First-principles data

| Formula | Symmetry | Case | Theory | Remark | Result | measured |
|---|---|---|---|---|---|---|
| orthorhombic In2TeMoO8 | Cmmm, No. 65 | - | HISS | - | electron effective mass 0.92 m0 | - |
| tetragonal Mg5Sc4 | I4/mmm, No. 139 | In_Mg (next to 8 Mg and 4 Sc), 20% In doping | OFR2 | - | electronic DOS in a window of about ±0.4 eV centered on the Fermi energy 0.880 states/eV per atom | - |
| CaMgGe | Pnma | (001) surface, 8.3 Å film | MS-B86bl | - | ionisation energy 2.5 eV | - |
| tetragonal Ir4Co5 | I4/mmm, No. 139 | - | HISS | - | electronic DOS in a window of about ±0.2 eV centered on the Fermi energy 0.411 states/eV per atom; spin polarization around the Fermi energy 2.96 %; largest atomic spin magnetic moment 2.251 μB | - |
| chalcopyrite ZnSnP2 | I-42d | Si substituting for Sn, 1 in 8 | DFT-HSE06 | - | calculated widest gap in the density of states around E_F 1.931 eV; calculated occupied-unoccupied gap 1.931 eV | undoped ZnSnP2 (I-42d): band gap 1.45 eV (298 K) |
| Mg2ZrTi | P4mm | (110) surface, 8.4 Å film | DFT-r2SCAN | - | electronic DOS in a window of about ±0.2 eV centered on the Fermi energy 1.018 states/eV per atom | - |
| rhombohedral Lu2Te3 | R-3, No. 148 | - | DFT-HSE06 | - | formation energy per atom -1.6 eV atom⁻¹ | - |
| triclinic Ti3W5O16 | P1, No. 1 | - | SevenNet-0 (machine-learned potential) | doubtful: it relaxed to a cell whose proportions differ from the given one's by over 8% | G_VRH 48.57 GPa; Hill Young's modulus E_H 132.3 GPa; frequency of the highest optical mode at Γ in the computed cell 569.8 cm^-1; ν_H 0.362; longitudinal acoustic velocity (polycrystalline average) 5.211 km s⁻¹; transverse acoustic velocity v_T in polycrystalline form 2.425 km s⁻¹ | - |
| monoclinic GaAl3P2Sb2 | Cm, No. 8 | (010) facet, 4.1 Å thick layer | DFT-HSE06 | - | CBM depth below vacuum 3.5 eV | - |
| Nb6CP2 | C2/m | (110) surface, 12.7 Å film | DFT-HSE06 | - | electronic DOS in a window of about ±0.2 eV centered on the Fermi energy 0.431 states/eV per atom | - |
| orthorhombic SnSi5CGe5 | Pmm2, No. 25 | v_Si (q = 0) (site 2 of 5), 48-atom simulation cell, with respect to the elemental phases | DFT-HSE06 | doubtful: it includes the strain energy of another functional's geometry | E_f 2.9 eV | - |
| orthorhombic Ta2InSe2S2 | Imm2, No. 44 | (100) facet, 8.5 Å thick layer | DFT-PBEsol | - | electronic DOS in a window of about ±0.2 eV centered on the Fermi energy 0.353 states/eV per atom | - |
| trigonal MoVSe2Te2 | P3m1, No. 156 | - | r2SCAN+rVV10 | - | electronic DOS in a window of about ±0.4 eV centered on the Fermi energy 0.228 states/eV per atom; spin polarization around the Fermi energy 14.53 %; largest atomic spin magnetic moment 1.126 μB | - |
| monoclinic Ca3ReO6 | P21/c, No. 14 | Ta_Re, substituted fraction x = 1/4 | DFT-HSE06 | - | total magnetization of the cell 2 μB; largest atomic spin magnetic moment 0.519 μB | - |
| tetragonal MgGa2 | I4/mmm, No. 139 | (110) facet, 8.6 Å thick layer | PBEsol+D3(BJ) | doubtful: it includes the strain energy of another functional's geometry | specific surface energy 1.0 J m⁻² | - |
| ZrTe3 | P21/m | - | rMS-RPBEl | - | electronic DOS in a window of about ±0.4 eV centered on the Fermi energy 0.312 states/eV per atom | - |
| tetragonal Zn3Ga2Ge3N8 | P-4, No. 81 | v_Ge (q = 0) (site 2 of 2), 32-atom simulation cell, with respect to the elemental phases | DFT (LDA) | doubtful: it includes the strain energy of another functional's geometry | E_f 8.4 eV | - |
| orthorhombic BaAg2Sb2 | Cmme, No. 67 | Sr_Ba, substituted fraction x = 1/6 | WC | doubtful: it includes the strain energy of another functional's geometry | substitutional energy 0.4 eV | - |
| orthorhombic Sr2AgGa4Ge3 | C222, No. 21 | - | SCAN | - | electronic DOS in a window of about ±0.4 eV centered on the Fermi energy 0.297 states/eV per atom | - |
| rhombohedral LaFBrI | R3m, No. 160 | S_I, substituted fraction x = 1/7 | rVV10 | - | substitutional energy 2.2 eV | - |
| triclinic Ti6CN2O3 | P-1, No. 2 | v_N (q = 0), 36 atoms/cell | DFT-PBEsol | doubtful: it relaxed to a cell whose proportions differ from the given one's by over 8% | electronic DOS in a window of about ±0.4 eV centered on the Fermi energy 0.476 states/eV per atom | - |
| tetragonal CsCl2 | I4/mmm, No. 139 | v_Cl (q = 0) (6-fold site), 30 atoms/cell | DFT-PBEsol | - | total magnetization of the cell 1 μB; largest atomic spin magnetic moment 0.508 μB | - |
| HfZr2Se3Te3 | - | Sb_Te (site 3 of 3) in a sheet, substituted fraction x = 1/9 | DFT-r2SCAN | doubtful | work function φ 5.3 eV | - |
| hexagonal Y2CuAs2 | P63/mmc, No. 194 | Lu_Y, substituted fraction x = 1/12 | DFT-HSE06 | - | substitutional energy 0.4 eV | - |